- NiGa2O4 in Imma, at 600 K: r²SCAN+U frequency at 50% cumulative lattice thermal conductivity for 100 nm grains 105 1/cm, frequency at 90% cumulative lattice thermal conductivity for 100 nm grains 265 1/cm
- MgBa4Si2N6 in Fddd, #70, at 300 kelvin: r2SCAN frequency at 50% cumulative lattice thermal conductivity for 100 nm grains 131 1/cm, frequency at 90% cumulative lattice thermal conductivity for 100 nm grains 368 1/cm
- gallium sesquiselenide (Ga2Se3) in I4_1md, #109, at 600 kelvin: r²SCAN+rVV10 frequency at 50% cumulative lattice thermal conductivity for 100 nm grains 33 1/cm, frequency at 90% cumulative lattice thermal conductivity for 100 nm grains 143 1/cm
- MgCa5Te6 in C2/m, #12, at 300 kelvin: r²SCAN+rVV10 frequency at 50% cumulative lattice thermal conductivity for 100 nm grains 58 1/cm, frequency at 90% cumulative lattice thermal conductivity for 100 nm grains 100 1/cm
- 6H-A phase of NiBa3Sb2O9, at 300 kelvin: r²SCAN+U frequency at 50% cumulative lattice thermal conductivity for 100 nm grains 69 1/cm, frequency at 90% cumulative lattice thermal conductivity for 100 nm grains 308 1/cm
- VB4O7 in Cmcm, #63, at 600 kelvin: r²SCAN+U frequency at 50% cumulative lattice thermal conductivity for 100 nm grains 150 1/cm, frequency at 90% cumulative lattice thermal conductivity for 100 nm grains 580 1/cm
- Mg2SeBr2 in R-3m, #166, at 300 kelvin: r²SCAN+rVV10 frequency at 50% cumulative lattice thermal conductivity for 100 nm grains 68 1/cm, frequency at 90% cumulative lattice thermal conductivity for 100 nm grains 135 1/cm
- CrP2S6 in R3, #146, at 300 kelvin: r²SCAN+rVV10 frequency at 50% cumulative lattice thermal conductivity for 100 nm grains 68 1/cm, frequency at 90% cumulative lattice thermal conductivity for 100 nm grains 160 1/cm